Simulation summary

crystal; symmetry; theory; mean Bader charge (Ba) [e]; mean Bader charge (In) [e]; mean Bader charge (Nb) [e]; mean Bader charge (O) [e]
barium indium niobium oxide (Ba4InNbO8); Cmmm, no. 65; r²SCAN; 1.55; 1.92; 2.82; -1.37